With HSE06 on r2SCAN geometries, we obtain for a Ga atom (bonded to 4 O; 2.46 Å from the defect) at interstitial H (charge +1; as a hydroxyl; nearest metals Ga at 2.5 Å, Ga at 2.6 Å, In at 2.6 Å, In at 2.7 Å and In at 2.7 Å) in amorphous InGaZnO4 generated with a cooling rate of 3 K/ps (remark: such values missed their lab check; a learned potential made the glass) a NQCC C_Q for Ga-71 of 15.6 MHz.